At the harmonic transition-state theory on RPBE//rev-vdW-DF2 level, the reaction Ru(dmbd)(CO)3* → Ru(dmbd)(CO)2* + CO* on Ru(10-15) (dmbd: 2,3-dimethylbutadiene) (remark: it probably has a faster way to split) shows a log10 of the forward rate constant in s⁻¹ (200 °C) of 7.2, a log10 of the forward rate constant in s⁻¹ (300 °C) of 8.3, a log10 of the forward rate constant in s⁻¹ (400 °C) of 9.0 and a log10 of the reaction probability per collision from the gas (300 °C) of -0.6.
According to harmonic transition-state theory on optB88-vdW//rev-vdW-DF2, BBr3(ads) → BBr2(ads) + Br(ads) on the Mo(110) surface (remark: the same calculation in rev-vdW-DF2 missed its lab check on barriers; the saddle is mainly another motion than the bond's breaking; a reactant or product has no intact minimum) has a log10 of the forward rate constant in s⁻¹ (200 °C) of 11.9, a log10 of the forward rate constant in s⁻¹ (300 °C) of 12.0, a log10 of the forward rate constant in s⁻¹ (400 °C) of 12.1 and a log10 of the reaction probability per collision from the gas (300 °C) of 0.0.
At the harmonic transition-state theory on RPBE//rev-vdW-DF2 level, NH2N(ads) → NHN(ads) + H(ads) on the Rh(111) surface shows a log10 of the forward rate constant in s⁻¹ (200 °C) of 0.1, a log10 of the forward rate constant in s⁻¹ (300 °C) of 2.3, a log10 of the forward rate constant in s⁻¹ (400 °C) of 3.9 and a log10 of the backward rate constant in s⁻¹ (300 °C, per site at unit coverages) of 2.8.